Calculated properties

formula	symmetry	functional	remark	result
CdAlGaSe3Te	#1	LDA	doubtful: it includes the strain energy of another functional's geometry	mixing energy relative to CdGa2Se3Te and CdAl2Se3Te in the P1 structure 2.760 meV/atom
Sn4S6TeSe	Cm	optPBE-vdW	-	mean atomic volume 26.5 Å³ per atom